First-principles data

CdGePAs (I212121) was studied in hybrid DFT (HSE06), where its computed smallest direct gap equals 1.085 eV.
AuCuAg2Sb2 (P-4m2) was studied in TPSS (remark: doubtful: it includes the strain energy of another functional's geometry), where its energy of mixing from AgCuSb and AgAuSb in the P4/nmm structure equals 7.608 meV/atom.
Within DFT (r2SCAN), CuNb2 (I4/mcm) is found to have a volume of 16.0 Å³/atom.
Within hybrid DFT (HSE06), YbHgSn (P63mc) (remark: doubtful) is found to have a density of states within about 0.2 eV of the Fermi level of 0.112 states/eV per atom.
Within hybrid DFT (HSE06), Ru2WNbTa2 (Cmmm) (+3% uniaxial strain along [001]) is found to have a density of states within about 0.2 eV of the Fermi level of 0.455 states/eV per atom, an energy relative to the unstrained cell of 15.07 meV/atom and a uniaxial stress, positive in tension of 9.390 GPa.
Within hybrid DFT (HSE06), ZnCd2 (C2/m) is found to have a density of states within about 0.2 eV of the Fermi level of 0.273 states/eV per atom, a shear modulus (Hill average) of 9.20 GPa, a Young's modulus (Hill average) of 26.01 GPa, a Poisson's ratio (Hill average) of 0.413, a longitudinal speed of sound in a polycrystal of 2.797 km/s and a transverse speed of sound in a polycrystal of 1.077 km/s.
Within DFT (PBEsol), Ca3BaS4 (Cmmm) is found to have a volume of 24.7 Å³/atom.
Within OFR2, TlIn2Hf (I-4m2) is found to have a density of states within about 0.2 eV of the Fermi level of 0.351 states/eV per atom and a mean Fermi velocity of 6.960 10⁵ m/s.